Calculations on Al$_{4}$Cu$_{3}$Ru (space group P4/mmm, No. 123) with MACE-MPA-0 (machine-learned potential) yield a formation energy of -0.35 eV/atom. Calculations on Pb$_{4}$Ni$_{3}$Pt$_{2}$ (space group P3m1, No. 156) (at 3 GPa) with r2SCAN+SOC yield a density of states within about 0.2 eV of the Fermi level of 0.494 states/eV per atom.